Simulation summary

gas-phase adduct of Co(CO)2(NO) with HI preceding oxidative addition to form CoHI(CO)2(NO), singlet spin state; ωB97X-D3(BJ) (remark: spin-contaminated); length of the I–H bond that is cleaved in the reaction 1.61 Å; I-H Mayer bond order (bond broken by the reaction) 0.96; distance between the Co and I atoms that become bonded in the reaction 2.63 Å; Mayer bond order (MBO) of the Co–I bond created during the reaction 0.47; distance between the Co and H atoms that become bonded in the reaction 3.36 Å; Mayer bond order (MBO) of the Co–H bond created during the reaction 0.00
the gas-phase oxidative addition Rh(MeCp) + HI → RhH(MeCp)I; ωB97X-D3(BJ); separation in the product of the iodine and hydrogen atoms whose bond was cleaved 2.86 Å; Mayer bond order of the broken I-H bond in the product 0.03; new Rh–I bond length in the product 2.54 Å; Mayer bond order of the product's new rhodium–iodine bond 0.97; new Rh–H bond length in the product 1.56 Å; Mayer bond order of the product's new rhodium–hydrogen bond 0.89
reactant complex of the gas-phase oxidative addition Ru(tmm)(CO)2 + HI → RuH(tmm)I(CO)2, singlet; tmm: trimethylenemethane; ωB97X-D3(BJ); length of the I–H bond that is cleaved in the reaction 1.61 Å; I-H Mayer bond order (bond broken by the reaction) 0.95; distance between the Ru and I atoms that become bonded in the reaction 2.67 Å; Mayer bond order (MBO) of the Ru–I bond created during the reaction 0.55; distance between the Ru and H atoms that become bonded in the reaction 3.46 Å; Mayer bond order (MBO) of the Ru–H bond created during the reaction 0.00
formation of [RhH(acac)I] from [Rh(acac)] and HI by gas-phase oxidative addition, acac: acetylacetonate; ωB97X-D3(BJ); reacting I-H bond distance in reactant 2 1.61 Å; MBO(I–H) for the reacting bond in the second reactant 0.99; net atomic charge of I in the second reactant from Hirshfeld analysis -0.06 e